DFT results

Hf2PbCaO6 (No. 44), +3% biaxial strain in the (100) plane
functional: B1WC
calculated direct band gap: 4.427 eV

SnSi5 (No. 44)
functional: GGA-PBEsol
cell volume per atom: 22.1 Å3/atom

Hf2S (P63/mmc), +0.75% biaxial strain in the (0001) plane
functional: r²SCAN
relative change in the (0001) interplanar spacing: -0.471 %

rammelsbergite (nickel diarsenide) (No. 58)
functional: PET-OMAD-S (machine-learned potential)
polycrystalline shear modulus in the Voigt-Reuss-Hill approximation: 49.55 GPa
Hill Young's modulus EH: 130.7 GPa
isotropic Poisson ratio (VRH): 0.319
polycrystalline longitudinal sound velocity: 5.094 km s⁻¹
aggregate shear-wave velocity VS: 2.626 km s⁻¹
θD^el: 347.0 K

Rh2MoMg (No. 123)
functional: PET-OMat-S (machine-learned potential)
compression modulus: 163 GPa

MgZn5Te6 (P3m1)
functional: PET-OMAD-S (machine-learned potential)
polycrystalline shear modulus in the Voigt-Reuss-Hill approximation: 20.31 GPa
Hill Young's modulus EH: 53.07 GPa
c11: 74.70 GPa
c12: 34.48 GPa
c13: 26.75 GPa
c33: 85.82 GPa

Al2In4AsPSb4 (No. 5), at 2 GPa
functional: r²SCAN
remark: without LO-TO splitting
highest-frequency Γ mode without LO–TO splitting: 354 cm^-1

CuCs5O2Te (No. 123), at 1 GPa
functional: DFT-LDA
calculated direct band gap: 0.566 eV

YPO2S (No. 156)
functional: RS-DDH
calculated energy band gap: 3.22 eV

Zn4Ca (No. 139), on the lattice of CaAl4
functional: r²SCAN
average nearest-neighbor distance: 2.763 angstrom
first-shell ⟨d⟩ at the Zn site: 2.628 angstrom

Nb4RuAlN2 (P-6m2)
functional: GGA-PBEsol
enthalpy of formation: -0.73 eV per atom

AuTlI2 (No. 12)
functional: r²SCAN
minimum optical phonon frequency ω_min at the Γ point (imaginary modes negative): 26.55 cm^-1
mean electronic dielectric constant ε∞: 5.096
long-wavelength index of refraction (isotropic average): 2.257